We ran DFT (PBE) on SnSiO4 (P63) (at 12 GPa) and found that its mh* (harmonic average over directions) is 1.792 m₀.
We ran WC on orthorhombic FeTeSe (Pmn21, no. 31) (remark: doubtful: the gap is so narrow that the bands may be inverted) and found that its mh* (harmonic average over directions) is 0.528 m₀.
We ran DFT (PBE) on quartz (silica) (P3121, no. 152) (-0.75% biaxial strain parallel to (0001)) (remark: doubtful) and found that its mh* (harmonic average over directions) is 3.429 m₀.
When orthorhombic TiZrO4 (Pmmn, no. 59) is calculated with DFT (PBE) (remark: doubtful), the mh* (harmonic average over directions) is 1.187 m₀.